Calculated properties

Compound; Space group; Theory; Remark; Computed Eg^dir − Eg (TASK) [eV]
Ba3AlSb3; Cmce; TASK; -; 0.00
Y4Ti3SnO14; R-3m; TASK; -; 0.02
cubic spinel ZnGa₂O₄; -; TASK; -; 0.17
MgCd3Se4; P-43m; TASK; -; 0.00
Nd1 O3 Sc1; Pnma; TASK; 4f levels left out; 0.00
Ca1 Ge1 O8 P2; C2/c; TASK; -; 0.02
KCuO; I4/mmm; TASK; -; 0.07
Ac3InS6; Cmc21; TASK; -; 0.19
NaBC; P63/mmc; TASK; -; 0.57
rutile GeO₂; -; TASK; -; 0.00
Ag2SiSe3; Cmc21; TASK; -; 0.29
Cu1 Na3 O2; Ibam; TASK; -; 0.08